At the rev-vdW-DF2//r²SCAN+rVV10 level, the reaction Hf(NH3)2* + 4 F* → Hf vacancy + HfF4(NH3)2(g) at a top Hf atom (originally bonded to 6 F) on glassy HfOF2 (simulation cell with a 1.39 nm² cross-section parallel to the surface) (remark: not checked against measurements; a state may be metastable; one site of one small amorphous model) shows a desorption energy of the etch product of 2.98 eV.

At the ωB97M-V//ωB97X-D3(BJ) level, the reactant complex of the gas-phase protolysis MoO2(acac)2 + H2O2 → MoO2(acac)(OOH) + Hacac (singlet; Hacac: acetylacetone (enol), acac: acetylacetonate) (remark: not checked against measurements) shows an enthalpy at 298 K relative to the separated reactants of -41.9 kJ/mol.

According to hybrid DFT (HSE06), the Mn_Hf defect in tetragonal HfSiO4 [I4_1/amd, tetragonal] (charge -2, spin 5/2, about D2d symmetry, nucleus: Mn with 8 O at 2.17 to 2.42 Å, part of the defect and with the most spin) (remark: not checked against measurements) has a quadrupole coupling eQVzz/h of ⁵⁵Mn of 32.3 MHz and a field-gradient asymmetry η of 0.00.

At the HSE06 ΔSCF on r²SCAN+rVV10 geometries level, an O atom (bonded to H and C, and to Hf of the surface; donating an H bond to O) of intact adsorbed iPrOH on (-111)-oriented monoclinic HfO2 with a hydroxylated surface holding 2.3 terminal OH, 2.3 bridged OH and 2.3 H2O per square nanometre (θ = 0.76 nm⁻²) (remark: its lab check passed, but had no case like this) shows a core-level O 1s binding energy (from the vacuum level of the adsorbate-free surface, calibrated to one measured line) of 538.04 eV and a core-level O 1s binding-energy shift (relative to the substrate's own line) of 3.32 eV.